First-principles data

amorphous InGaZnO<sub>4</sub>, Zn atom (bonded to 6 O; to 5 O without the defect; 3.22 Å from the defect) at an O vacancy holding one H (charge +1; as H on metal; the missing O was bonded to 1 In, 1 Ga and 2 Zn; nearest metals Ga at 1.9 Å, Zn at 2.3 Å, Zn at 2.4 Å, In at 2.5 Å and Zn at 3.2 Å) | r²SCAN (remark: not checked against measurements; a learned potential made the glass; without the cell's charged background, about 0.2 eV higher per unit of positive charge; with the core hole its sign may differ) | initial-state Zn 1s binding energy relative to the average for zinc in the defect-free film -0.68 eV | initial-state Zn 1s core-level binding energy shift relative to the same atom in the defect-free structure -0.14 eV